Simulation summary

rhombohedral Al7 As3 P4 (space group R3m) / DFT (PBEsol) / E<sub>form</sub> -0.5 eV/atom
orthorhombic Cd1 Pb1 Se4 Sn2 (space group Pmmm) / r2SCAN meta-GGA / E<sub>form</sub> -0.5 eV/atom
monoclinic Ca1 O4 Te1 (space group P2/c) / DFT (PBEsol) / E<sub>form</sub> -1.8 eV/atom
monoclinic Cd1 Hg1 Mg2 Te6 Zn2 (space group P2) / DFT (PBEsol) / E<sub>form</sub> -0.4 eV/atom
tetragonal Al1 Ga6 N7 (space group I-4m2) / DFT (PBEsol) / E<sub>form</sub> -0.7 eV/atom
beta-BaHfP<sub>2</sub>O<sub>8</sub> / MACE-MPA-0 (machine-learned potential) / E<sub>form</sub> -3.1 eV/atom
tetragonal Al4 Co3 Ru1 (space group P4/mmm) / OFR2 / E<sub>form</sub> -0.6 eV/atom
Ba3In2Zn (space group P4/mmm) / HSE06 hybrid DFT / E<sub>form</sub> -0.3 eV/atom
MgZn3Se3Te (space group Pmm2) / DFT (PBEsol) / E<sub>form</sub> -0.7 eV/atom
tetragonal In6 Rh1 (space group P4/mmm) / r2SCAN meta-GGA / E<sub>form</sub> -0.1 eV/atom
cubic Ag2 F6 Ga1 Li1 (space group Fm-3m) / DFT (PBEsol) / E<sub>form</sub> -2.0 eV/atom
cubic Ag2 Sb1 (space group Fm-3m) / LAK / E<sub>form</sub> 0.1 eV/atom